| Crystal | Space group | System | Method | Remark | Formation enthalpy [eV] |
|---|---|---|---|---|---|
| Nb2PtSi2 | P4/mbm | neutral Si-on-Pt antisite, 30-atom cell, from the pure elements | HSE06 | doubtful: it includes the strain energy of another functional's geometry | 2.54 |
| CrPd6In | P4/mmm | neutral In-on-Cr antisite, 32-atom cell, from the pure elements | HSE06 | doubtful: it includes the strain energy of another functional's geometry | -1.11 |
| Hg2Zn5S6Te | R3m | v_Hg (q = 0) (site 1 of 2), 42-atom cell, from the pure elements | PBEsol | - | 1.67 |
| Sr2Pd3AgBi4 | P-4m2 | O_i (q = 0), 30-atom cell, from the pure elements | MACE-MPA-0 (machine-learned potential) | - | -1.98 |
| Ba6RhSb2 | P31m | neutral Ba vacancy (12-fold site), 27-atom cell, from the pure elements | r2SCAN | doubtful: it includes the strain energy of another functional's geometry | 0.06 |
| La2BiO2 | I4/mmm | v_O (q = 0), 25-atom cell, from the pure elements | SevenNet-0 (machine-learned potential) | - | 5.19 |
| Ni9InSn2 | P4/mmm | v_In (q = 0), 48-atom cell, from the pure elements | SOGGA | doubtful: it includes the strain energy of another functional's geometry | 3.54 |
| WMo5Ir4Pt2 | Pmm2 | v_Mo (q = 0) (site 1 of 5), 48-atom cell, from the pure elements | MACE-MPA-0 (machine-learned potential) | - | 2.12 |